DFT results

Formula; System; Theory; Remark; Result
short-circuited TiN(111)/Hf0.5Zr0.5O2(001)/TiN(111) capacitor with a polar Pca2_1 film and Ti-terminated electrodes; 8 cation planes thick, ordered alloy, at -1% biaxial strain, rock-salt TiN strained to fit the film, abrupt single-domain model, polarization counted from cubic fluorite; r2SCAN+rVV10; "this method missed its lab check; includes any change in the interface's bonding"; "ΔΦB for electrons (P away from electrode − P toward electrode) -0.01 eV; effective screening length of the electrodes -0.001 Å"
tetragonal (P4mm) PbTiO3(001) sandwiched between short-circuited Pt(001) electrodes; 17 cation planes thick, ending in PbO, fcc Pt strained to fit the film, abrupt single-domain model, with Ba in place of all the outermost cations at its top interface, at the top electrode; RPBE on r2SCAN+rVV10 geometries; "the same calculation in r2SCAN+rVV10 missed its lab check; carriers spilled into the film in r2SCAN+rVV10, so barriers and fields reflect a pinned band edge, not the interface; includes any change in the interface's bonding"; ΔΦB for electrons (P away from electrode − P toward electrode) 1.47 eV
tetragonal (P4mm) PbZr0.5Ti0.5O3(001) sandwiched between short-circuited V(001) electrodes; 17 cation planes thick, ending in (Zr,Ti)O2, ordered alloy, bcc V strained to fit the film, abrupt single-domain model; r2SCAN+rVV10; "this method missed its lab check; the electrode is strained by up to 5.3%; carriers spilled into the film in r2SCAN+rVV10, so barriers and fields reflect a pinned band edge, not the interface; electrons in the film probably pin an interface's barrier; includes any change in the interface's bonding"; ΔΦB for electrons (P away from electrode − P toward electrode) 0.25 eV
shorted FeCAP made of (001)-oriented Pca21 ZrO2 and W(110) electrodes; 8 cation planes thick, bcc W strained to fit the film, abrupt single-domain model, polarization counted from cubic fluorite, with 1/2 O removed and 1/2 N added for each outermost cation at its top interface, at the top electrode; RPBE on r2SCAN+rVV10 geometries; "the same calculation in r2SCAN+rVV10 missed its lab check; includes any change in the interface's bonding"; ΔΦB for electrons (P away from electrode − P toward electrode) 0.09 eV
Ir(111)/w-Al0.86B0.14N(0001)/Ir(111) capacitor in short circuit; 8 cation layers thick, ordered alloy with minority cations in zigzag chains, fcc Ir strained to match the film, abrupt interfaces, single domain; PBEsol on r2SCAN+rVV10 geometries; "the same calculation in r2SCAN+rVV10 missed its lab check; includes any change in the interface's bonding"; ΔΦB for electrons (P away from electrode − P toward electrode) 0.60 eV
short-circuited TaN(111)/Hf0.5Zr0.5O2(001)/TaN(111) capacitor with a polar Pca2_1 film and Ta-terminated electrodes; 8 cation planes thick, ordered alloy, rock-salt TaN strained to fit the film, abrupt single-domain model, polarization counted from cubic fluorite, with 1/2 O added and 1/2 H added for each outermost cation at its top interface, at the bottom electrode; spin-polarized r2SCAN+rVV10 on geometries relaxed without spin; "the same calculation in r2SCAN+rVV10 missed its lab check; an electrode reconstructed; includes any change in the interface's bonding"; ΔΦB for electrons (P away from electrode − P toward electrode) -0.81 eV
ferroelectric orthorhombic (Pca2_1) Hf0.5Zr0.5O2(111) sandwiched between short-circuited Pt(111) electrodes; 6 cation planes thick, ordered alloy, fcc Pt strained to fit the film, abrupt single-domain model, polarization counted from cubic fluorite, with Ta in place of all the outermost cations and 1/2 O added for each outermost cation at its top interface, at the top electrode; r2SCAN+rVV10; "this method missed its lab check; an electrode reconstructed; includes any change in the interface's bonding"; "ΔΦB for electrons (P away from electrode − P toward electrode) -0.23 eV; effective screening length of the electrodes -0.032 Å"
a shorted capacitor of tetragonal (P4mm) PbZr0.5Ti0.5O3 (001) between Rh-ended RhAl(001) electrodes; 16 cation planes thick, ending in (Zr,Ti)O2 below and PbO above, ordered alloy, CsCl-type RhAl strained to fit the film, abrupt single-domain model, at the bottom electrode; PBEsol on r2SCAN+rVV10 geometries; "the same calculation in r2SCAN+rVV10 missed its lab check; the electrode is strained by up to 5.2%; a band edge is near the Fermi level in r2SCAN+rVV10, so carriers may spill into the film; includes any change in the interface's bonding"; ΔΦB for electrons (P away from electrode − P toward electrode) 1.40 eV
Pt(111)/w-Al0.67Sc0.33N(0001)/Pt(111) capacitor in short circuit; 8 cation planes thick, ordered alloy with zigzag chains of the rarer cation, fcc Pt strained to fit the film, abrupt single-domain model, with Ga in place of all the outermost cations at its top interface, at the top electrode; spin-polarized r2SCAN+rVV10 on geometries relaxed without spin; "the same calculation in r2SCAN+rVV10 missed its lab check; includes any change in the interface's bonding"; ΔΦB for electrons (P away from electrode − P toward electrode) -0.66 eV
MFM capacitor of tetragonal (P4mm) PbZr0.5Ti0.5O3 (001) with its Ni-terminated NiAl(001) top and bottom electrodes shorted; 16 cation planes thick, ending in (Zr,Ti)O2 below and PbO above, ordered alloy, CsCl-type NiAl strained to fit the film, abrupt single-domain model, at the bottom electrode; LDA on r2SCAN+rVV10 geometries; "the same calculation in r2SCAN+rVV10 missed its lab check; carriers spilled into the film in r2SCAN+rVV10, so barriers and fields reflect a pinned band edge, not the interface; includes any change in the interface's bonding"; ΔΦB for electrons (P away from electrode − P toward electrode) 1.34 eV
a shorted capacitor of polar (Pca21) ZrO2 (111) between Re(0001) electrodes; 6 cation planes thick, hcp Re strained to fit the film, abrupt single-domain model, polarization counted from cubic fluorite; PBEsol on r2SCAN+rVV10 geometries; "the same calculation in r2SCAN+rVV10 missed its lab check; includes any change in the interface's bonding"; ΔΦB for electrons (P away from electrode − P toward electrode) 0.18 eV
hexagonal wurtzite AlN(0001) slab between the Ti-terminated (111) surfaces of two TiN electrodes shorted together; 8 cation planes thick, rock-salt TiN strained to fit the film, abrupt single-domain model, with 1 N added for each outermost cation at its top interface, at the bottom electrode; LDA on r2SCAN+rVV10 geometries; "the same calculation in r2SCAN+rVV10 missed its lab check; an electrode reconstructed; includes any change in the interface's bonding"; ΔΦB for electrons (P away from electrode − P toward electrode) -0.34 eV
short-circuited MIM structure (insulator: wurtzite Al0.86Sc0.14N(0001), electrodes: WSi2(110)); 8 cation planes thick, ordered alloy with zigzag chains of the rarer cation, tetragonal WSi2 strained to fit the film, abrupt single-domain model; RPBE on r2SCAN+rVV10 geometries; "the same calculation in r2SCAN+rVV10 missed its lab check; the electrode is strained by up to 7.7%; an electrode reconstructed; includes any change in the interface's bonding"; ΔΦB for electrons (P away from electrode − P toward electrode) -0.41 eV
a shorted capacitor of polar (Pca21) Hf0.5Zr0.5O2 (001) between Mo(110) electrodes; 8 cation planes thick, ordered alloy, bcc Mo strained to fit the film, abrupt single-domain model, polarization counted from cubic fluorite, with Al in place of all the outermost cations and 1/2 O removed for each outermost cation at its top interface, at the bottom electrode; RPBE on r2SCAN+rVV10 geometries; "the same calculation in r2SCAN+rVV10 missed its lab check; includes any change in the interface's bonding"; ΔΦB for electrons (P away from electrode − P toward electrode) -0.02 eV
hexagonal wurtzite ZnO(0001) slab between the C-terminated (111) surfaces of two TiC electrodes shorted together; single-domain slab with 8 cation planes, TiC in the NaCl structure strained to fit it, atomically abrupt interfaces; RPBE on r2SCAN+rVV10 geometries; "the same calculation in r2SCAN+rVV10 missed its lab check; the electrode is strained by up to 5.7%; an electrode reconstructed; sensitive to the k-mesh; a band edge is near the Fermi level in r2SCAN+rVV10, so carriers may spill into the film; includes any change in the interface's bonding"; ΔΦB for electrons (P away from electrode − P toward electrode) -0.82 eV
ferroelectric orthorhombic (Pca2_1) HfO2(111) sandwiched between short-circuited Cr(111) electrodes; film thickness 6 cation planes, BCC Cr electrodes strained to the film, sharp interfaces, single domain, cubic fluorite reference for P; spin-polarized r2SCAN+rVV10 on geometries relaxed without spin; "the same calculation in r2SCAN+rVV10 missed its lab check; the electrode is strained by up to 5.6%; sensitive to spin; includes any change in the interface's bonding"; ΔΦB for electrons (P away from electrode − P toward electrode) -0.58 eV
a shorted capacitor of polar (Pca21) ZrO2 (001) between Mo(110) electrodes; 8 cation planes thick, bcc Mo strained to fit the film, abrupt single-domain model, polarization counted from cubic fluorite, with 1/2 O added for each outermost cation at its top interface, at the top electrode; LDA on r2SCAN+rVV10 geometries; "the same calculation in r2SCAN+rVV10 missed its lab check; includes any change in the interface's bonding"; ΔΦB for electrons (P away from electrode − P toward electrode) -0.11 eV
TiC(001)/P4mm-PbZr0.5Ti0.5O3(001)/TiC(001) capacitor under short-circuit boundary conditions; 16 cation planes thick, ending in (Zr,Ti)O2 below and PbO above, ordered alloy, rock-salt TiC strained to fit the film, abrupt single-domain model, at the bottom electrode; LDA on r2SCAN+rVV10 geometries; "the same calculation in r2SCAN+rVV10 missed its lab check; the electrode is strained by up to 7.7%; carriers spilled into the film in r2SCAN+rVV10, so barriers and fields reflect a pinned band edge, not the interface; includes any change in the interface's bonding"; ΔΦB for electrons (P away from electrode − P toward electrode) 0.89 eV
a shorted capacitor of wurtzite Al0.67Sc0.33N (0001) between W(110) electrodes; 8 cation planes thick, ordered alloy with zigzag chains of the rarer cation, bcc W strained to fit the film, abrupt single-domain model, with 2/3 N added for each outermost cation at its top interface, at the bottom electrode; r2SCAN+rVV10; "this method missed its lab check; an electrode reconstructed; includes any change in the interface's bonding"; "ΔΦB for electrons (P away from electrode − P toward electrode) -0.51 eV; effective screening length of the electrodes -0.021 Å"
hexagonal wurtzite Al0.67Sc0.33N(0001) slab between the Ti-terminated (111) surfaces of two TiN electrodes shorted together; 8 cation planes thick, ordered alloy with zigzag chains of the rarer cation, rock-salt TiN strained to fit the film, single domain, with 1/3 F added for each outermost cation at its top interface, at the bottom electrode; RPBE on r2SCAN+rVV10 geometries; "the same calculation in r2SCAN+rVV10 missed its lab check; the electrode is strained by up to 5.6%; an interface reacted; a band edge is near the Fermi level in r2SCAN+rVV10, so carriers may spill into the film; includes any change in the interface's bonding"; ΔΦB for electrons (P away from electrode − P toward electrode) -1.14 eV
a shorted capacitor of wurtzite AlN (0001) between Ru(0001) electrodes; 8 cation planes thick, hcp Ru strained to fit the film, abrupt single-domain model, with 1/3 N removed for each outermost cation at its top interface, at the bottom electrode; LDA on r2SCAN+rVV10 geometries; "the same calculation in r2SCAN+rVV10 missed its lab check; a band edge may be pinned at the Fermi level; includes any change in the interface's bonding"; ΔΦB for electrons (P away from electrode − P toward electrode) -0.24 eV
hexagonal wurtzite Al0.75Y0.25N(0001) slab between the Zr-terminated (111) surfaces of two ZrN electrodes shorted together; 8 cation planes in the film, cation-ordered with zigzag chains of the minority species, lattice mismatch taken up by straining the rock-salt ZrN, sharp-interface monodomain model; LDA on r2SCAN+rVV10 geometries; "the same calculation in r2SCAN+rVV10 missed its lab check; carriers spilled into the film in r2SCAN+rVV10, so barriers and fields reflect a pinned band edge, not the interface; includes any change in the interface's bonding"; ΔΦB for electrons (P away from electrode − P toward electrode) -1.56 eV
shorted FeCAP made of (001)-oriented Pca21 Hf0.5Zr0.5O2 and Rh(111) electrodes; 8-cation-layer film, cation-ordered, fcc Rh electrodes strained to the film's lattice, monodomain, sharp interfaces, polarization referenced to the cubic fluorite phase; PBEsol on r2SCAN+rVV10 geometries; "the same calculation in r2SCAN+rVV10 missed its lab check; the electrode is strained by up to 5.4%; includes any change in the interface's bonding"; ΔΦB for electrons (P away from electrode − P toward electrode) -0.54 eV
shorted FeCAP made of (111)-oriented Pca21 ZrO2 and Ru(0001) electrodes; 6 cation planes thick, hcp Ru strained to fit the film, abrupt single-domain model, polarization counted from cubic fluorite, with 1/2 F added for each outermost cation at its top interface, at the top electrode; PBEsol on r2SCAN+rVV10 geometries; "the same calculation in r2SCAN+rVV10 missed its lab check; rough, as the potential in the film isn't linear; includes any change in the interface's bonding"; ΔΦB for electrons (P away from electrode − P toward electrode) -0.22 eV